Calculated properties

HoTm2YN4 in P2/m
functional: r2SCAN
electron effective mass along an axis tilted 2 degrees from [10−1]: 0.21 mₑ
electron effective mass perpendicular to that direction: 0.20 mₑ

RbK2UCl6 in R3
functional: r2SCAN+U
electron eff. mass (ab plane): 3.0 mₑ
me* along c: 2.0 mₑ

Co2O3 in R-3
functional: r2SCAN+U
electron eff. mass (ab plane): 2.1 mₑ
me* along c: 1.4 mₑ

LiGaCl3 in Pnma
functional: r2SCAN
b-axis electron effective mass: 1.7 mₑ
me* along c: 1.8 mₑ
effective electron mass in the a direction: 17 mₑ

YbMn(PO4)2 in P-1
functional: r2SCAN+U
effective electron mass along a direction 14° from [010]: 36 mₑ

KErMo2O8 in Pbcn
functional: r2SCAN
me* along c: 2.7 mₑ
effective electron mass in the a direction: 3.7 mₑ
b-axis electron effective mass: 22 mₑ

LiPdRhO4 in Imma
functional: r2SCAN
me* along c: 0.50 mₑ
b-axis electron effective mass: 0.80 mₑ
effective electron mass in the a direction: 0.96 mₑ

Li4RuIrO6 in C2
functional: r2SCAN
effective electron mass in the a direction: 2.5 mₑ
b-axis electron effective mass: 2.7 mₑ

SrMgSnSe4 in Fdd2
functional: r2SCAN+rVV10
me* along c: 1.5 mₑ
b-axis electron effective mass: 1.7 mₑ
effective electron mass in the a direction: 2.5 mₑ

Na2UO3 in C2/m
functional: r2SCAN+U
b-axis electron effective mass: 4.0 mₑ
effective electron mass in the a direction: 4.1 mₑ

MnTi2GeO6 in R3
functional: r2SCAN+U
electron eff. mass (ab plane): 7.1 mₑ
me* along c: 11 mₑ

C18H14N2O5 in Cmc21
functional: r2SCAN+rVV10
b-axis electron effective mass: 3.8 mₑ
me* along c: 6.7 mₑ
effective electron mass in the a direction: 20 mₑ